Simulation summary

Task: estimate the LAK on r2SCAN geometries result for an O atom (bonded to 1 Ga and 2 Zn; 3.02 Å from the defect) at an O vacancy holding one H (charge +1; as H on metal; the missing O was bonded to 2 Ga and 1 Zn; nearest metals Ga at 1.8 Å, Ga at 1.9 Å, Zn at 2.2 Å, Ga at 2.9 Å and Zn at 3.4 Å) in a-InGaZnO (In:Ga:Zn = 1:3:2) (remark: such values missed their lab check; a learned potential made the glass).
Answer: oxygen-17 quadrupolar coupling C_Q 4.48 MHz

Task: estimate the HSE06 (partly with r2SCAN force constants) + T-matrix and Boltzmann transport result for P on In's site in ZnInGaO4 (R3m) (ordered model, charge +2, no free-carrier scattering, 1e20 defects/cm³) (remark: the same calculation in r2SCAN missed its lab check on dopants that give free carriers; the defect's scattering is probably a little low; the real, disordered material conducts heat much less well).
Answer: avg. phonon-defect scattering rate (ΔIFC only, f = 0.5 THz) 0.051 ns⁻¹, avg. phonon-defect scattering rate (ΔIFC only, f = 1 THz) 0.86 ns⁻¹, avg. phonon-defect scattering rate (ΔIFC only, f = 1.5 THz) 4.7 ns⁻¹ and avg. phonon-defect scattering rate (ΔIFC only, f = 2 THz) 26 ns⁻¹

Q: What does r²SCAN give for a regular O atom (as a self-trapping site) near the interface of amorphous Al2O3 on amorphous InGa3Zn2O8 (3.8 Å into the amorphous Al2O3 from interface 2, at a site bonded to 2 Al, Fermi level at the VBM of amorphous InGa3Zn2O8) (remark: one site in one model; not checked against measurements)?
A: The E_form in charge state q = +1, referenced to the as-built neutral configuration is -0.11 eV and the E_form in charge state q = 0, referenced to the as-built neutral configuration is 0.00 eV.

Q: What does rev-vdW-DF2 give for SiCl₄ on Si-terminated PtSi(011) (cell axes b < a < c) pre-covered with 5.1 F/nm² (simulation cell of 1.58 nm² in the surface plane)?
A: The Bader net charge Q_ads is 0.02 e, the work function shift upon adsorption is -0.15 eV and the largest harmonic frequency of the adsorbed species is 596 cm^-1.

Q: What does harmonic transition-state theory on rev-vdW-DF2 give for the reaction Hf(NH3)F* → Hf(NH2)(HF)* on Hf/N-terminated HfN(100) (remark: this method missed its lab check on barriers; probably too high; no saddle, and the path may rise further; a reactant or product has no intact minimum)?
A: The log10 of the forward rate coefficient in s⁻¹ at 200 °C is -9.8, the log10 of the forward rate coefficient in s⁻¹ at 300 °C is -5.4 and the log10 of the forward rate coefficient in s⁻¹ at 400 °C is -2.4.

Task: estimate the HISS result for As on N's site next to interstitial N in wurtzite GaN (P63mc) (net spin 0 μB at charge +3 and 1 μB at charge +2) (remark: it has rearranged away from the named sites; one charge is never the lowest (negative U)).
Answer: mass-weighted structural difference ΔQ = (Σ mi ΔR_i²)^½ between charge states +3 and +2 14.23 amu^½ Å and maximum ionic displacement between the +3 and +2 charge states 1.13 Å

Task: estimate the ωB97M(2) with measured sublimation enthalpies result for the reaction of WF₆ gas with 3 HCHO gas to form solid tungsten, 3 CO(g) and 6 HF(g) (remark: the same calculation in ωB97M-V missed its lab check).
Answer: 298 K reaction enthalpy 2.20 eV

Q: What does HSE06 ΔSCF give for a Si atom (bonded to 1 H at 1.57 Å and 3 Si at 2.35 to 2.39 Å; bonded to the added H; 1.9 Å into the Si from the Si/SiO2 interface at the channel's upper face) at interstitial H (charge +1; 0.9 Å into the Si from the Si/SiO2 interface at the channel's upper face) in a stack of HfO₂ on SiO₂/Si(001) (remark: atoms' shifts narrowly missed their lab check; one small model of the interface; the frozen core made Si's shifts 12% too large in test molecules)?
A: The ΔBE (Si 2p, same atom, with defect minus without) is 1.23 eV.

Task: estimate the r2SCAN+rVV10 result for O-covered InP(110) at a coverage of 4.1 O atoms/nm², starting from the clean surface (lateral cell area of 1.47 nm²) (remark: a rebuilt layer, which a real surface needn't reach; this method missed its lab check on level shifts).
Answer: vacuum potential energy step change from the unmodified surface, relative to the deep-slab potential -0.01 eV

Task: estimate the optB88-vdW//rev-vdW-DF2 result for SiH₂I₂(ads) on (Co,Si)-terminated CoSi(100) with I preadsorbed at 5.1 nm⁻² (simulation cell of 1.17 nm² in the surface plane) (remark: the same calculation in rev-vdW-DF2 missed its lab check on clean surfaces; it may split as it lands; the search may have missed a lower arrangement of the layer).
Answer: ΔE_ads (negative for stable adsorption) -0.50 eV

Task: estimate the harmonic transition-state theory on r2SCAN+rVV10//rev-vdW-DF2 result for MoN(PF₃)* → MoN* + PF₃* on the Mo/N-terminated β-Mo₂N(001) surface (remark: the same calculation in rev-vdW-DF2 missed its lab check on barriers; no saddle was found on the path).
Answer: base-10 logarithm of the per-site reverse rate constant in s⁻¹ at 300 °C and unit coverages 9.4

Q: What does r2SCAN+rVV10 on rescaled r2SCAN geometries give for a He interstitial in ZrN (Fm-3m) (in a 1 bar helium atmosphere, barring compound formation) (remark: not checked against measurements)?
A: The log10 of the helium solubility (atoms per host atom) at 100 °C is -61.1, the log10 of the helium solubility (atoms per host atom) at 400 °C is -36.8 and the log10 of the helium solubility (atoms per host atom) at 800 °C is -25.6.

Task: estimate the PBEsol on r2SCAN geometries result for vacancy-assisted Os migration in Mo₂C (Pbcn) (substituting for Mo, with an Mo vacancy partner, cell setting a < c < b) (remark: the same calculation in r2SCAN missed its lab check).
Answer: diffusion activation energy at constant vacancy concentration 2.49 eV

Task: estimate the LAK on r2SCAN geometries result for a Zn atom (bonded to 4 O; 3.98 Å from the defect) at an O vacancy holding two H (charge 0; as two H on metals; the missing O was bonded to 4 Zn; nearest metals Zn at 1.9 Å, Zn at 1.9 Å, Zn at 2.3 Å, Zn at 2.4 Å and Zn at 3.1 Å) in amorphous In-Zn oxide (In:Zn = 1:5) (remark: such values missed their lab check; a learned potential made the glass).
Answer: electric quadrupole interaction constant C_Q(⁶⁷Zn) 22.4 MHz

Q: What does B2GP-PLYP-D3(BJ)//ωB97X-D3(BJ) give for gaseous La(NCO)3 (name: tris(isocyanato)lanthanum) (remark: not checked against measurements)?
A: The ionization energy without geometry relaxation is 10.72 eV, the ionization energy (adiabatic) is 9.71 eV, the vertical electron affinity is 1.52 eV, the adiabatic electron affinity is 1.64 eV and the vertical detachment energy of the anion is 1.86 eV.

Task: estimate the optB88-vdW//rev-vdW-DF2 result for the reaction RuO4* → RuO3* + O* on Ru(0001) precovered with 5.9 CH3 per nm² (1.02 nm² cell) (remark: the same calculation in rev-vdW-DF2 missed its lab check on clean surfaces' barriers; the clean surface's value is doubtful).
Answer: ΔETS relative to the clean surface (gas-phase reference for both) 0.59 eV

Q: What does PBEsol ΔSCF on r2SCAN+rVV10 geometries give for a Cl atom (in Cl5Si2; bonded to Si; one of 5 alike) of the adsorbed product of the step O-H* + Si2Cl6 → O-Si(SiCl3)Cl2* + HCl (SiCl3 = trichlorosilyl) on (0001) surface of α-quartz (SiO₂) with 9.7 geminal silanol groups per nm² (0.70 nm⁻² coverage) (remark: not checked against measurements; the product may have lower forms)?
A: The ΔBE(Cl 2p3/2) vs. Cl bonded to Si in Si₂Cl₆(g) is -0.53 eV.

Q: What does RPBE//rev-vdW-DF2 give for atomic H adsorbed on Al-terminated RuAl(100) precovered with 1.9 dmbd per nm² (1.61 nm² cell, dmbd: 2,3-dimethylbutadiene) (remark: the same calculation in rev-vdW-DF2 missed its lab check on clean surfaces; the clean surface's cell may differ in width)?
A: The adsorption energy relative to that on the clean surface (positive = destabilized) is 0.04 eV.

Q: What does rev-vdW-DF2 give for HCHO on (CH₃)₃CN/Mo(110) at a precoverage of 2.9 (CH₃)₃CN/nm² (simulation cell of 1.75 nm² in the surface plane) (remark: this method missed its lab check on clean surfaces)?
A: The ΔE_ads (negative for stable adsorption) is -2.16 eV.

Q: What does r2SCAN+rVV10 give for the ligand transfer F* + SiBr(CH3)3 → Br* + SiF(CH3)3, which hands Br to a top Li atom (originally bonded to 5 F) on LiF(100) (1.18 nm² cell) (remark: not checked against measurements)?
A: The energy of adsorption before the reaction step (negative if bound) is -0.33 eV, the energy of reaction from the isolated reactants to the adsorbed products, without desorption is 0.27 eV and the E_rxn for the most stable form of the surface found, isolated reactants to isolated products is -0.10 eV.

Task: estimate the HSE result for a H interstitial adjacent to a Hf substitutional on Al in AlN (charge -1, spin 1/2, about C1 symmetry, nucleus: Al with 4 N at 1.87 to 1.90 Å, 5.38 Å from the atom with the most spin) (remark: the isotropic part lacks core polarization).
Answer: principal ²⁷Al hyperfine coupling of smallest magnitude 30.0 MHz, intermediate-magnitude principal value of the ²⁷Al hyperfine tensor 30.1 MHz and largest-magnitude principal value of the ²⁷Al hyperfine tensor 33.8 MHz

Q: What does ωB97M-V/SMD//B3LYP-D4 give for aqueous hydrolysis of the Si–O bond in the Al silicate model cluster Si(OH)₃-OAl(OH)₂(H₂O) with the assistance of H₃PO₄ (3 extra explicit H2O, [etchant] = 1 M, associative pathway) (remark: this method missed its lab check; the metal has fewer neighbors than in many solids, so may react far more easily than its film; the metal may hold too few waters; forms with a further bridge, which can be much lower, were left out)?
A: The gas-phase electronic contribution to ΔG‡ at 25 °C is 31.1 kJ mol⁻¹, the implicit solvation contribution to the free energy barrier at 25 °C is 63.1 kJ mol⁻¹, the ΔZPE‡ at 25 °C is -10.4 kJ mol⁻¹, the thermal correction to ΔH‡ at 25 °C (ZPE not included) is -2.2 kJ mol⁻¹ and the contribution of the entropy of activation to ΔG‡ at 25 °C (−TΔS‡) is 2.4 kJ mol⁻¹.

Task: estimate the HSE result for N on O's site with added H near the interface of amorphous HfO2 on amorphous In2O3 (2.3 Å into the amorphous In2O3 from interface 1) (remark: one site in one model; a metastable level; the glass itself may hold the carrier; the passivant doesn't stay bonded at the defect; includes a wider rearrangement of the stack; this method missed its lab check).
Answer: thermodynamic charge-state transition energy (+4/+3) measured from the valence band top of amorphous In₂O₃ 1.25 eV and thermodynamic charge-state transition energy (+3/+2) measured from the valence band top of amorphous In₂O₃ 1.88 eV

Task: estimate the r2SCAN+rVV10 result for the reaction O-Ti(OtBu)3* + H2O → O-Ti(OH)(OtBu)2* + tBuOH (co-reactant's ligand exchange; following O-H* + Ti(OtBu)4 → O-Ti(OtBu)3* + tBuOH; the grafted Ti is bonded to one O and one OH of the surface) on hydroxylated anatase TiO2(001), with 4.7 terminal OH per nm² (1.28 nm² cell) (remark: this method missed its lab check on barriers).
Answer: activation energy from the adsorbed state 0.42 eV, ETS relative to separated reactants -0.24 eV and ΔE‡_rev (adsorbed products) 0.01 eV